## InGaZnO4 (amorphous, low density, 4.75 g/cm³), O atom (neighbours Zn at 1.89 Å (which has 4 O), Zn at 2.01 Å (4 O), In at 2.07 Å (5 O)), quenched structure 7, no defects
LAK ΔSCF on r2SCAN geometries results
remark: not checked against measurements; a learned potential made the glass
oxygen 1s core-level binding energy minus its mean value in the film without defects: -0.62 eV